Simulation summary

BaMnTeO₆ (P312) was studied in r²SCAN+U and HSE06 (remark: signs depend on the cell's orientation), where its piezoelectric matrix element d14 (strain-charge form) equals -5.4 pC/N and its piezoelectric matrix element d22 (strain-charge form) equals -3.4 pC/N.

Within r²SCAN+SOC, mobile electrons in calcium gallium aluminum oxide (Ca₂GaAlO₅) (Ima2) is found to have a highest power factor normalised by the relaxation time at 300 K of 2.8 ×10¹⁰ W/(m K² s), a highest power factor normalised by the relaxation time at 600 K of 7.5 ×10¹⁰ W/(m K² s) and a highest power factor normalised by the relaxation time at 900 K of 13 ×10¹⁰ W/(m K² s).

Sb2O2(SO4) (P21212) was studied in r²SCAN+rVV10 and r²SCAN (remark: signs depend on the cell's orientation), where its piezoelectric tensor component e14 equals 0.04 C/m2, its piezoelectric tensor component e25 equals -0.27 C/m2 and its piezoelectric tensor component e36 equals -0.26 C/m2.

Within r2SCAN, NaHgPO4 (Cmcm) (at 300 K) is found to have a phonon frequency below which 50% of the heat is carried of 59 cm⁻¹ and a phonon frequency below which 90% of the heat is carried of 205 cm⁻¹.

Within r2SCAN, hafnium zirconium nitride (Hf₂ZrN) (Cmmm) (remark: without LO-TO splitting) is found to have an ω_max(Γ) of 616 cm⁻¹.

Within r2SCAN, ordered CuAlSe₀.₅S₁.₅ (C2) is found to have a pressure shift rate of the highest-frequency vibrational mode of 7.5 cm-1/GPa, a −∂ln ν/∂ln V for the topmost phonon mode of 1.45, a lowest mode gamma of vibrations at 50 cm-1 or higher of -0.5 and an elastic bulk modulus of 84 GPa.

CaZr(SO₄)₃ (R3c) was studied in r2SCAN, where its n (E ⊥ c) equals 1.575 and its refractive index for light polarized along the c axis equals 1.570.

Mobile electrons in ordered Ba₁.₅Sr₀.₅MgSi₂O₇ (Cm) was studied in HSE06+SOC, where its thermoelectric power (TEP) at 300 K with doping of 1e+18 per cubic centimetre equals -394 uV/K, its thermoelectric power (TEP) at 300 K with doping of 1e+19 per cubic centimetre equals -204 uV/K and its thermoelectric power (TEP) at 300 K with doping of 1e+20 per cubic centimetre equals -63 uV/K.